Compound & System & Method & Remark & Result \\
\hline
clean copper (111) surface & reaction [C4H9S]* + Ta(NtBu)(NMe2)3 → NMe2* + [C4H9S]Ta(NtBu)(NMe2)2* (Ta(NtBu)(NMe2)3 = (tert-butylimido)tris(dimethylamido)tantalum) at a full inhibitor layer of butanethiol (bound by BuSH → C4H9S* + ½ H2; 6.1 per nm²), less one molecule per cell,, surface cell area 1.48 nm², p = 10 Pa & transition-state theory on optB88-vdW//r2SCAN+rVV10 & not checked against measurements; a higher saddle may lie on the way; a product has no bond to the surface, and might desorb; a surface atom is drawn up, over an unknown barrier; an inhibitor lifts off the surface, over an unknown barrier; an unconfirmed saddle; includes a rearrangement of the surface; the product can fall back, so it assumes a further step that takes 1 s; the top may be a constrained point on the way into the layer; with estimated vibrations & log10 of the net rate per site in s⁻¹ at 150 °C, ignoring competing reactions -28.7; log10 of the net rate per site in s⁻¹ at 250 °C, ignoring competing reactions -26.3; log10 of the net rate per site in s⁻¹ at 350 °C, ignoring competing reactions -24.6 \\
hydroxylated monoclinic ZrO2(-111), with 4.5 bridging OH per nm² & reaction [C4H9S]* + Zr(NMe2)4 → NMe2* + [C4H9S]Zr(NMe2)3 (Zr(NMe2)4 = tetrakis(dimethylamido)zirconium) at a full inhibitor layer of butanethiol (bound by BuSH + OH* → C4H9S* + H2O; 3.0 per nm²), 1.33 nm² cell, gas at 10 Pa & transition-state theory on rev-vdW-DF2//r2SCAN+rVV10 & not checked against measurements; no saddle was found; the adsorbed product is only the whole precursor, with a bridging ligand; the products lie above the transition state; with estimated vibrations & log10 of the net rate per site in s⁻¹ at 150 °C, ignoring competing reactions -4.8; log10 of the net rate per site in s⁻¹ at 250 °C, ignoring competing reactions -3.2; log10 of the net rate per site in s⁻¹ at 350 °C, ignoring competing reactions -2.1 \\
amorphous HfO2 with 6.7 OH per nm² & reaction [C6H5FN]* + HfCl4 → Cl* + [C6H5FN]HfCl3 at a full inhibitor layer of FC6H4NH2 (bound by FC6H4NH2 + OH* → C6H5NF* + H2O; 3.3 per nm²), less one molecule per cell,, 1.19 nm² cell, gas at 10 Pa & transition-state theory on HSE06-D3(BJ)//r2SCAN+rVV10 & not checked against measurements; from a constrained structure, not a true saddle; in the adsorbed product the ligand only bridges to the surface; one patch of a glass that a learned potential made; with estimated vibrations & log10 of the net rate per site in s⁻¹ at 150 °C, ignoring competing reactions -14.5; log10 of the net rate per site in s⁻¹ at 250 °C, ignoring competing reactions -8.6; log10 of the net rate per site in s⁻¹ at 350 °C, ignoring competing reactions -4.1 \\
amorphous SiO2 with 4.1 OH per nm² & reaction O-H* + TiBr4 → O-TiBr3* + HBr at a full inhibitor layer of (dimethylamino)trimethylsilane (bound by SiMe3(NMe2) + H* → SiC3H9* + C2H7N; 2.8 per nm²), less one molecule per cell,, 1.45 nm² cell, gas at 10 Pa & transition-state theory on r2SCAN+rVV10 & not checked against measurements; one patch of a glass that a learned potential made; the slab has a lower form; with estimated vibrations & log10 of the net rate per site in s⁻¹ at 250 °C, ignoring competing reactions -2.9; log10 of the net rate per site in s⁻¹ at 400 °C, ignoring competing reactions -2.3; log10 of the net rate per site in s⁻¹ at 550 °C, ignoring competing reactions -1.9 \\
bare Ru(0001) & reaction [C5H6O2]H* + Ru(EtCp)(dmpd) → [C5H6O2]Ru(EtCp)* + Hdmpd (Ru(EtCp)(dmpd) = (2,4-dimethylpentadienyl)(ethylcyclopentadienyl)ruthenium) at a full inhibitor layer of acetylacetone (enol) (bound by Hacac → C5H7O2* + ½ H2; 2.5 per nm²), less one molecule per cell,, 1.57 nm² cell, gas at 10 Pa & transition-state theory on optB88-vdW//r2SCAN+rVV10 & not checked against measurements; with estimated vibrations & log10 of the net rate per site in s⁻¹ at 150 °C, ignoring competing reactions -12.7; log10 of the net rate per site in s⁻¹ at 250 °C, ignoring competing reactions -9.6; log10 of the net rate per site in s⁻¹ at 350 °C, ignoring competing reactions -8.1 \\
a-Al₂O₃ slab with 7.2 surface OH per nm² & reaction butanal → butanal* (bound by its C and its O, with one of the surface's OH pulled off it and onto the C in the product's settled form), surface cell area 1.11 nm², p = 10 Pa & transition-state theory on ωB97M-V//r2SCAN+rVV10 & r2SCAN+rVV10 missed its lab check on sticking probabilities; includes a surface proton's move; one patch of a glass that a learned potential made; the product can fall back, so it assumes a further step that takes 1 s; the slab has a lower form & log10 of the net rate per site in s⁻¹ at 150 °C, ignoring competing reactions -7.5; log10 of the net rate per site in s⁻¹ at 250 °C, ignoring competing reactions -6.8; log10 of the net rate per site in s⁻¹ at 350 °C, ignoring competing reactions -8.0; log10 of the net rate per site in s⁻¹ at 450 °C, ignoring competing reactions -8.9 \\
pristine TiN(100) & reaction GaMe3 → GaMe2* + Me* (GaMe3 = trimethylgallium) at a full inhibitor layer of butanethiol (bound by BuSH → C4H9S* + ½ H2; 5.6 per nm²), less one molecule per cell,, surface cell area 1.78 nm², p = 10 Pa & transition-state theory on rev-vdW-DF2//r2SCAN+rVV10 & not checked against measurements; from a constrained structure, not a true saddle; the inhibitors move aside, over an unknown barrier; the product can fall back, so it assumes a further step that takes 1 s; the reference layer relaxed to a lower form; with estimated vibrations & log10 of the net rate per site in s⁻¹ at 150 °C, ignoring competing reactions -25.5; log10 of the net rate per site in s⁻¹ at 250 °C, ignoring competing reactions -23.6; log10 of the net rate per site in s⁻¹ at 350 °C, ignoring competing reactions -22.2 \\
Si(110) surface with each topmost Si atom capped by one hydrogen atom & reaction Si-H* + HfCl4 → Si-HfCl3* + HCl, surface cell area 1.25 nm², p = 10 Pa & transition-state theory on optB88-vdW//r2SCAN+rVV10 & r2SCAN+rVV10 missed its lab check on sticking probabilities; with estimated vibrations & log10 of the net rate per site in s⁻¹ at 150 °C, ignoring competing reactions -20.7; log10 of the net rate per site in s⁻¹ at 250 °C, ignoring competing reactions -16.8; log10 of the net rate per site in s⁻¹ at 350 °C, ignoring competing reactions -14.1; log10 of the net rate per site in s⁻¹ at 450 °C, ignoring competing reactions -12.2 \\
clean tungsten (110) surface & reaction [C6H5N]H* + Al(iBu)3 → [C6H5N]Al(iBu)2* + isobutane (Al(iBu)3 = triisobutylaluminium) at a full inhibitor layer of aniline (bound by aniline → C6H6N* + ½ H2; 2.7 per nm²), surface cell area 1.48 nm², p = 10 Pa & transition-state theory on r2SCAN+rVV10 & not checked against measurements; with estimated vibrations & log10 of the net rate per site in s⁻¹ at 150 °C, ignoring competing reactions -0.4; log10 of the net rate per site in s⁻¹ at 250 °C, ignoring competing reactions 0.6; log10 of the net rate per site in s⁻¹ at 350 °C, ignoring competing reactions 0.0 \\
clean molybdenum (110) surface & reaction Ru(tmm)(CO)3 → Ru(tmm)(CO)2* + CO* (Ru(tmm)(CO)3 = tricarbonyl(trimethylenemethane)ruthenium) at a full inhibitor layer of acetic acid (bound by AcOH → C2H3O* + O* + ½ H2; 3.9 per nm²), less one molecule per cell,, surface cell area 1.54 nm², p = 10 Pa & transition-state theory on optB88-vdW//r2SCAN+rVV10 & not checked against measurements; from a constrained structure, not a true saddle; the inhibitors move aside, over an unknown barrier; the top is only an upper limit; the top may be a constrained point on the way into the layer; with estimated vibrations & log10 of the net rate per site in s⁻¹ at 150 °C, ignoring competing reactions -11.8; log10 of the net rate per site in s⁻¹ at 250 °C, ignoring competing reactions -10.1; log10 of the net rate per site in s⁻¹ at 350 °C, ignoring competing reactions -8.9 \\